We ran RPBE//r2SCAN+rVV10 on the reaction Ga(CH3)2* → GaCH3* + CH3(g) (desorption of a radical) at a surface P atom on otherwise uncovered (110) surface of InP (surface supercell of 1.47 nm²) (remark: not checked against measurements; includes a rearrangement of the surface) and found that its ΔE$_{des}$ is 2.10 eV.
We ran PBEsol on rescaled r2SCAN geometries on an unsupported 1.71-nm-thick nanosheet with (001) faces, made of tantalum monophosphide (space group I4$_1$md) (Ta-terminated upper face, dissimilar lower face, 12 atomic layers) (remark: not checked against measurements) and found that its per-atom excess energy E$_{exc}$ vs. bulk (0 K) is 0.313 eV atom⁻¹ and its excess energy normalized by the nominal surface area at 0 K is 2.75 J m⁻².
We ran PBE0-D3(BJ)/SMD//B3LYP-D4 on aqueous H$_2$O$_2$ oxidation of the Si–H bond in the SiGe model cluster Si(GeH$_3$)(SiH$_3$)$_2$–H (3 additional explicit water molecules, 1 M etchant, single-step oxidation) (remark: this method missed its lab check; the change with temperature is unreliable; B3LYP-D4 and ωB97M-V disagree, so the saddle may be misplaced) and found that its log10 of the per-bond transition state theory rate in s⁻¹ at 80 °C in 1 M etchant is -9.4.
When the (Vac$_\text{O}$ + Vac$_\text{Si}$) complex in sinoite (disilicon dinitride oxide) (charge -3, spin 1/2, about C1 symmetry, nucleus: N with 3 Si at 1.72 to 1.74 Å, 1.74 Å from the atom with the most spin) is calculated with DFT-HSE06, the smallest-magnitude principal value of the ¹⁴N hyperfine tensor is 19.9 MHz, the principal component of A(¹⁴N) with the second-largest magnitude is 20.2 MHz, the ¹⁴N hyperfine A-tensor eigenvalue with the largest absolute value is 29.7 MHz and the core spin-polarisation contribution to the ¹⁴N Fermi contact term is -2.69 MHz.
We ran ωB97M(2)//PBE0-D3(BJ) on the gas-phase reaction Mg(OEt)2 + NH3 → Mg(NH2)(OEt) + EtOH (remark: not checked against measurements) and found that its enthalpy of reaction at 298 K is 57.2 kJ/mol.
We ran DFT-r2SCAN on an O atom (bonded to 1 Ga and 3 Zn; 3.07 Å from the defect) at an O vacancy (charge 0; the missing O was bonded to 2 In and 2 Zn; nearest metals Zn at 1.7 Å, In at 1.9 Å, In at 2.1 Å, Zn at 2.6 Å and Zn at 3.2 Å) in amorphous phase of InGaZnO$_4$ (270 K/ps quench) (remark: not checked against measurements; a learned potential made the glass; with the core hole its sign may differ) and found that its initial-state ΔBE(O 1s) vs. the O mean in the defect-free film is 0.33 eV and its O 1s binding energy shift in the initial-state approximation, relative to the same atom without the defect is 0.00 eV.
When the Ir–Tl pair (neutral atoms, isolated) (lowest electronic state found, head-on collision, vs. center-of-mass energy) is calculated with scalar-relativistic MP2 (remark: not checked against measurements; lacks spin-orbit coupling, which matters here; less sure, as one determinant describes the pair poorly), the classical turning point at 1 eV is 2.010 angstrom, the classical turning point at 3 eV is 1.920 angstrom and the classical turning point at 10 eV is 1.762 angstrom.
We ran BEEF-vdW on rescaled rev-vdW-DF2 geometries on Ag in place of one Al atom 2.5 Å below the Al/Sc-terminated Al3Sc(111) surface (remark: the same calculation in rev-vdW-DF2 missed its lab check on pure metals) and found that its substitution energy of Ag for Al relative to bulk Ag and bulk Al is 0.59 eV and its segregation energy relative to the equivalent site 4.9 Å below the surface (negative if this site is favored) is 0.14 eV.
When a surface Si atom (bonded to 3 Si, and to N of the adsorbate; 0.2 Å below the adsorbate-free surface's top heavy atom) beside reacted SiMe3(NHSiMe3) (split into C3H9Si (on Si) and C3H10NSi (on Si)) on bare Si(100), with buckled dimers (p(2×2)) (coverage 0.85 per nm²) is calculated with r2SCAN ΔSCF on r2SCAN+rVV10 geometries (remark: its lab check passed, but had no case like this; other products may be lower), the Si 2p3/2 XPS binding energy referred to the vacuum level of the surface before adsorption and calibrated to a single measured peak is 104.74 eV, the Si 2p3/2 binding energy shift relative to the substrate peak is 0.50 eV, the initial-state term of ΔE$_B$(Si 2p3/2) relative to the substrate line is 0.22 eV and the final-state (screening) contribution to the Si 2p3/2 binding energy shift from the substrate line is 0.28 eV.
When Ge on W's site at the 1/2⟨111⟩ screw dislocation in W (space group Im-3m) (Burgers vector 1/2⟨111⟩, line along ⟨111⟩, one defect per 8.2 Å of line) is calculated with RPBE on PBEsol geometries (remark: the same calculation in r2SCAN missed its lab check), the defect–dislocation interaction energy, with attraction counted as positive is 0.90 eV.
When the Ti_Mo + H_i defect complex in molybdenum (space group Im$\bar{3}$m) (108 atoms in the defect-free supercell) is calculated with DFT-r2SCAN (remark: not checked against measurements; only an order of magnitude, with no vibrational entropy), the log₁₀ K$_{pair}$ at 100 °C (dilute-limit equilibrium ratio of pair concentration to the product of isolated-solute concentrations, all per host atom) is 3.9 and the log₁₀ K$_{pair}$ at 400 °C (dilute-limit equilibrium ratio of pair concentration to the product of isolated-solute concentrations, all per host atom) is 2.5.
We ran r2SCAN+rVV10 on antipolar orthorhombic Pbca ZrO$_2$ with a strontium cation fraction of 3.12% and a compensating oxygen-vacancy concentration of 1.56% of O sites (Zr$_{31}$SrO$_{63}$ SQS supercell, one configuration, matched to the polar phase's (001) plane at +3% biaxial strain, own lowest-energy orientation) (remark: not checked against measurements) and found that its shortest axis of the pseudocubic unit cell is 4.923 angstrom, its intermediate-length cell edge in the pseudocubic setting is 5.218 angstrom and its longest edge of the pseudocubic cell is 5.440 angstrom.
We ran ωB97M(2)//PBE0-D3(BJ) on the gas-phase reaction B(NEtMe)3 + HF → BF(NEtMe)2 + HNEtMe (remark: not checked against measurements; the barrier from the reactants' complex may be much higher) and found that its enthalpy of activation at 298 K (one step, relative to separated reactants) is 43.3 kJ/mol.
When Co on C's site in 3C-SiC (space group F-43m) (charge +1, Co relaxed off the site, like an interstitial beside a vacancy, no free-carrier scattering) is calculated with HSE06 (partly with r2SCAN force constants) + T-matrix and Boltzmann transport (remark: the same calculation in r2SCAN missed its lab check on dopants that give free carriers; the defect's scattering is probably a little low; may not be converged in the phonon mesh; rough, as it's largely extrapolated to long waves; from a small supercell, whose images affect the defect strongly; rough, as a distortion around the defect is nearly unstable), the κ$_L$ at room temperature with 1 × 10²¹ defects/cm³ is 48.1 W/(m K).
We ran RPBE on a single Ir adatom on one layer of pseudomorphic Ir on Rh(111) (remark: not checked against measurements; the added element's arrangement is assumed) and found that its minimum activation energy for surface diffusion by hopping is 0.365 eV.
When the reaction Ti(N(CH3)2)(Cp)* → Ti(Cp)* + N(CH3)2* on Si-terminated C54-TiSi2(111) is calculated with harmonic transition-state theory on rev-vdW-DF2 (remark: this method missed its lab check on barriers), the lg(k$_{fwd}$/s⁻¹) at 200 °C is 8.1, the lg(k$_{fwd}$/s⁻¹) at 300 °C is 9.0, the lg(k$_{fwd}$/s⁻¹) at 400 °C is 9.6 and the log10 of the backward rate constant in site⁻¹ s⁻¹ at 300 °C and unit coverages is 4.0.
We ran r2SCAN+rVV10 on the reaction La-O + NH3 → La-NH2 + H-O of one molecule with one La-O bond in non-crystalline LaAlO$_3$ (single typical site, bond length 2.45 Å, first shell of target La: 6 O, of leaving O: 1 Al and 3 La, angles to the bond at O: 99°, 112°, 121°) (remark: a learned potential made the glass; other bonds change too; the attacked bond doesn't fully break; a higher saddle may lie on the way) and found that its ΔE$_{ZPE}$ at the TS (vs. free gas + empty glass) is 0.03 eV.
When the point defect Na$_\text{Al}$ in zinc blende aluminium arsenide (space group F$\bar{4}$3m) is calculated with DD-RSH-CAM, the free-to-bound emission linewidth at room temperature (electron capture in charge state -1) is 0.30 eV.
When solid C8H24N4O4Si (SMILES CN(C)O[Si](ON(C)C)(ON(C)C)ON(C)C) (molecular crystal, space group P21/c, 4 formula units per primitive cell) is calculated with r2SCAN-D4//rev-vdW-DF2 (remark: the same calculation in rev-vdW-DF2 missed its lab check on differences between like compounds), the static-lattice sublimation energy is 102.0 kJ/mol, the subl. enthalpy (298 K, ΔE$_{static}$ − 2RT approximation) is 97.0 kJ/mol and the D4 London dispersion contribution to the sublimation energy (no vibrations) is 60.0 kJ/mol.
We ran DFT-r2SCAN on Co at the Σ5 (310)[001] symmetric tilt grain boundary in bcc Nb (substituting for Nb 2.7 Å from the boundary plane, one solute atom per 0.86 nm²) (remark: this method missed its lab check; the two sides sheared, so it depends on the coverage) and found that its impurity segregation energy with respect to the substitutional position in bulk Nb (negative = attractive) is 0.07 eV.
We ran PBEsol ΔSCF on r2SCAN+rVV10 geometries on a C atom (bonded to H, 2 C and Co; one of 5 alike) of intact adsorbed CoCp(CO)2 on clean Cu(111) (adsorbed at an areal density of 1.14/nm²) (remark: not checked against measurements) and found that its core-level C 1s binding-energy shift (relative to C bonded to H, 2 C and Co in gaseous CoCp(CO)2, after adding the adsorbate-free surface's work function) is -1.54 eV.
When the point defect C$_\text{i}$ in beta-trisilicon tetranitride (charge state +3, total spin 1/2, point group approx. Cs) is calculated with DFT-HSE06, the total net spin on carbon atoms is 0.54 electrons, the total net spin on nitrogen atoms is 0.34 electrons and the total net spin on silicon atoms is 0.11 electrons.
We ran r2SCAN on HSE06 geometries on the point defect Sb$_\text{Si}$ in alpha-quartz silicon(IV) oxide (charge 0, spin 1/2, about C1 symmetry, nucleus: O with 1 Si at 1.63 Å and 1 Sb at 1.99 Å, 1.99 Å from the atom with the most spin) (remark: in a test radical the isotropic part was over 25% off the all-electron value) and found that its ¹⁷O isotropic hyperfine coupling constant is -101 MHz and its ¹⁷O axial hyperfine parameter b with A∥ = a + 2b is -42.6 MHz.
When TiNBr$_2$* dissociation into TiBr$_2$* and N* on the N/Ti-terminated TiN(100) surface is calculated with RPBE//rev-vdW-DF2 (remark: this method puts whole depositions too far uphill), the Δ$_r$E for separately adsorbed species is 2.87 eV.
We ran transition-state theory on rev-vdW-DF2//r2SCAN+rVV10 on the reaction Ru(tmm)(CO)3 → Ru(tmm)(CO)2* + CO* (Ru(tmm)(CO)3 = tricarbonyl(trimethylenemethane)ruthenium) on clean Pt(111) (surface cell area 1.07 nm², p = 10 Pa) (remark: this method missed its lab check on sticking probabilities; its electronic state is in doubt; the adsorbed molecule has a nearly broken bond; the product can fall back, so it assumes a further step that takes 1 s) and found that its log10(net TOF / s⁻¹) at 150 °C, without competing reactions is 0.1, its log10(net TOF / s⁻¹) at 250 °C, without competing reactions is 0.4, its log10(net TOF / s⁻¹) at 350 °C, without competing reactions is 0.7 and its log10(net TOF / s⁻¹) at 450 °C, without competing reactions is 0.8.
When a Ga atom (bonded to 5 O at 1.88 to 2.11 Å) in a-In-Ga-O (cation ratio In:Ga = 1:2) (no defects, quench #2) is calculated with LAK on r2SCAN geometries (remark: such values missed their lab check; a learned potential made the glass), the C_Q (e²qQ/h) of ⁷¹Ga is 20.7 MHz.
We ran r2SCAN + T-matrix and Boltzmann transport on the point defect Be$_\text{Al}$ in zinc blende aluminium antimonide (1E20 defects/cc, defect charge -1, free-carrier scattering off) (remark: this method missed its lab check on dopants that give free carriers; the defect's scattering is probably a little low) and found that its mean defect-induced phonon scattering rate at 0.5 THz is 0.0037 ns⁻¹, its mean defect-induced phonon scattering rate at 1 THz is 0.091 ns⁻¹, its mean defect-induced phonon scattering rate at 1.5 THz is 1.1 ns⁻¹, its mean defect-induced phonon scattering rate at 2 THz is 8.2 ns⁻¹ and its mean defect-induced phonon scattering rate at 3 THz is 19 ns⁻¹.
When the point defect Si$_\text{P}$ in zinc blende gallium monophosphide (1E20 defects/cc, defect charge -1, free-carrier scattering off) is calculated with r2SCAN + T-matrix and Boltzmann transport (remark: this method missed its lab check on dopants that give free carriers; the defect's scattering is probably a little low), the lattice thermal conductivity at room temperature with defect scattering from force-constant changes only is 89.8 W/(m K).
We ran DFT (LDA) on SnS-structured monolayer GeSe (under -2% uniaxial strain along the zigzag direction, armchair lattice constant fixed, relaxed from a polar initial structure) (remark: not checked against measurements) and found that its 2D normal stress along the armchair axis (tension positive, compression negative) is -0.58 N/m and its zigzag 2D stress σ$_{zig}$ (positive = tensile) is -1.33 N/m.
When gaseous AlH(NiPr2) (name: (diisopropylamido)hydridoaluminium) is calculated with ωB97X-D3(BJ), the ZPE is 5.506 eV.
We ran r2SCAN+rVV10 on antipolar o-Hf$_{0.75}$Zr$_{0.25}$O$_2$ (Pbca) with uncompensated V_O on 4.69% of O sites (relaxed lattice parameters and positions (zero stress), one Hf$_{24}$Zr$_8$O$_{61}$ SQS, no configurational averaging) (remark: not checked against measurements) and found that its computed band gap (counting any defect levels) is 1.3 eV.
When the loss of one O atom from adsorbed CH$_2$CO to the Co(0001) surface, leaving CH$_2$C* and O* is calculated with harmonic transition-state theory on rev-vdW-DF2 (remark: this method missed its lab check on barriers), the lg(k$_{fwd}$/s⁻¹) at 200 °C is 4.2, the lg(k$_{fwd}$/s⁻¹) at 300 °C is 5.8, the lg(k$_{fwd}$/s⁻¹) at 400 °C is 6.9, the log10 of the backward rate constant in site⁻¹ s⁻¹ at 300 °C and unit coverages is -0.4 and the base-10 logarithm of the reactive sticking coefficient at 300 °C is -0.1.